First-principles data

the vapor-phase elimination of atomic I from BClI to give BCl was studied in ωB97M-V//ωB97X-D3(BJ) (remark: not checked against measurements), where its bond dissociation energy at 0 K equals 1.69 eV.